{"compound": "zinc-blende InAs", "space_group": "F-43m", "system": "+3% biaxial strain in the (110) plane", "method": "GFN1-xTB (tight binding)", "strain energy [meV/atom]": 11.57, "direction-averaged in-plane stress σip (positive for tension) [GPa]": 2.271}
{"compound": "ordered Si0.25Ge0.75O2", "space_group": "Immm", "system": "-3% equibiaxial strain in (001)", "method": "GGA-PBEsol", "strain energy [meV/atom]": 40.05, "direction-averaged in-plane stress σip (positive for tension) [GPa]": -24.66}
{"compound": "fluorite-type cobalt disilicide", "system": "+1.2% equibiaxial strain in (001)", "method": "GFN1-xTB (tight binding)", "strain energy [meV/atom]": 1.993, "direction-averaged in-plane stress σip (positive for tension) [GPa]": 1.924}
{"compound": "silicon carbide", "space_group": "P3m1", "system": "+0.75% equibiaxial strain in (0001)", "method": "GGA-PBEsol", "strain energy [meV/atom]": 2.034, "direction-averaged in-plane stress σip (positive for tension) [GPa]": 4.347}